Calculated properties

1. alpha-aluminum oxide [No. 167], Ta_i, charge +2, spin 1/2, about Ci symmetry, nucleus: O with 4 Al at 1.88 to 2.21 Å and 1 Ta at 2.08 Å, 2.08 Å from the atom with the most spin, mean of 2 alike: DD-PBE0 on HSE06 geometries (remark: this charge is never the stable one) isotropic ¹⁷O hyperfine coupling a 2.84 MHz, axial ¹⁷O hyperfine coupling b (A∥ = a + 2b) -3.79 MHz, quadrupole coupling eQVzz/h of ¹⁷O -1.19 MHz, net spin on the atom (in its Voronoi cell) 0.032 electrons
2. hydrolysis of the Si–N bond in the silicon nitride cluster model Si(NH2)2(OH)-NHSiH3 by water in aqueous solution, +4 explicit H2O, pure H2O, associative: ωB97M-V/SMD//B3LYP-D4 (remark: this method missed its lab check) electronic energy of the third intermediate relative to the separated reactants (adduct) -36.0 kJ/mol, electronic energy of the fourth transition state relative to the separated reactants (H transfer) -30.5 kJ/mol, electronic energy of the fourth intermediate relative to the separated reactants (adduct) -56.9 kJ/mol, electronic energy of the fifth transition state relative to the separated reactants (Si-N breaks) -49.8 kJ/mol, electronic energy of the product complex relative to the separated reactants -109.1 kJ/mol
3. thermal atomic layer deposition of nickel on Ni(111) from bis(cyclopentadienyl)nickel, then CH3CH2I, then H2, doses: 10 Pa for 2 s then 100 Pa for 10 s then 100 Pa for 10 s, with 5 s purges: a mean-field microkinetic model on r2SCAN+rVV10//rev-vdW-DF2 (worse than guessing on published processes) (remark: this model missed its lab check; the model has no sink for the precursor's carbon, so any that stays limits growth; self-limited growth) net Ni growth per cycle (100 °C) 0.55 atoms/nm², net Ni growth per cycle (300 °C) 1.7 atoms/nm², net Ni growth per cycle (400 °C) 1.7 atoms/nm²
4. reaction MoCp(CO)2(NO)* → MoCp(CO)(NO)* + CO* on Mo(110) precovered with 9.1 NH per nm², 1.75 nm² of surface per periodic cell: r2SCAN+rVV10//rev-vdW-DF2 (remark: the same calculation in rev-vdW-DF2 missed its lab check on clean surfaces' barriers; the layer has a lower arrangement that the search missed; the barrier may be too high, as the path starts above the reactants' lowest state) activation barrier from the adsorbed reactant 1.44 eV, energy of the transition state relative to the gas-phase reactant -4.49 eV, energy of the transition state less that on the clean surface, both relative to the gas 1.75 eV
5. first intermediate in H3PO4-induced Ga–P bond rupture in water for a Ga(OH)2(H2O)–PH2 cluster representing GaP, 4 further explicit waters, etchant at 1 mol/L, a path on which the metal first binds the new group; at this point: with the bond whole and a new group other than water on the metal: B3LYP-D4/C-PCM Ga-P distance (bond to the leaving group) 2.323 Å
6. amorphous In-Ga-Zn-O (In:Ga:Zn = 1:3:6), H atom (neighbours Zn at 1.65 Å (which has 4 O), Zn at 1.70 Å (3 O); nearest O at 2.32 and 2.54 Å) at interstitial H (charge -1; as H on metal; nearest metals Zn at 1.7 Å, Zn at 1.7 Å, Ga at 2.9 Å, Zn at 3.1 Å and Ga at 3.4 Å): DFT-r2SCAN (remark: such values missed their lab check, which had only other elements; a learned potential made the glass; usually not the lowest form at this charge; the sign means little, as η is near 1) quadrupole coupling C_Q of ²H 0.042 MHz, field-gradient asymmetry η 0.97
7. AlCl3* → AlCl2* + Cl* on Al/Ni-terminated NiAl(110) with 3.0 EtCp/nm² preadsorbed, 1.64 nm² of surface per periodic cell: rev-vdW-DF2 Al-Cl distance in the transition state (breaking bond) 2.96 Å, magnitude of the transition state's imaginary frequency (rigid slab) 60 cm-1, net Bader charge on the adsorbate in the transition state -0.40 e, zero-point correction to the forward barrier -0.02 eV
8. vanadium mononitride [No. 187], Pd_N, rich limits from the elemental reference phases or the onset of spontaneous vacancy formation, neglecting secondary compound phases: PBEsol on r2SCAN geometries (remark: not checked against measurements) solution energy (V-rich, Pd from bulk Pd) 7.24 eV, solution energy (N-rich, Pd from bulk Pd) 10.00 eV